{"compound": "K3NO3", "space_group": "I4cm", "system": "Cl substituting for O (6-fold site), 1 in 12", "method": "HSE06", "remark": "doubtful", "calculated widest band gap in the vicinity of the Fermi level [eV]": 0.872}
{"compound": "intermetallic La2Pt3NiIn2", "space_group": "P3m1, no. 156", "system": "neutral nickel-on-platinum antisite defect (next to 3 In, 4 La, 1 Ni and 3 Pt), 32-atom cell, chemical potentials of the pure elements", "method": "optB88-vdW", "remark": "doubtful: it includes the strain energy of another functional's geometry", "energy of formation [eV]": 1.30}
{"compound": "barium strontium niobium oxide Ba3SrNb2O9", "space_group": "P-3m1, no. 164", "method": "HSE06", "a [Å]": 5.933, "c-axis lattice parameter [Å]": 7.690}
{"compound": "intermetallic Mg2La3Ga9", "space_group": "C2/m, no. 12", "system": "neutral magnesium self-interstitial, 28-atom cell, chemical potentials of the pure elements", "method": "HSE06", "remark": "doubtful: it includes the strain energy of another functional's geometry", "energy of formation [eV]": 0.67}
{"compound": "titanium tantalum germanide TiTa2Ge2", "space_group": "P4/mbm, no. 127", "system": "(100) surface, d_slab = 13.4 Å", "method": "v2-sregTM", "vacuum work function [eV]": 4.39}
{"compound": "AgAl8", "space_group": "I4/mmm", "method": "PET-OMAD-S (machine-learned potential)", "ΔH_f [eV atom⁻¹]": 0.01}
{"compound": "ordered CdS0.25Se0.75", "space_group": "Pmm2, no. 25", "system": "aluminum at the cadmium position (next to 1 S and 3 Se), 1 of 16 replaced", "method": "HSE06", "calculated widest band gap in the vicinity of the Fermi level [eV]": 1.493, "calculated E_gap (HOMO-LUMO) [eV]": 0.000}
{"compound": "ordered V3Sn0.5Ge0.5", "space_group": "Pm-3, no. 200", "system": "neutral vacant tin site, 32-atom cell, chemical potentials of the pure elements", "method": "PBEsol", "energy of formation [eV]": 3.95}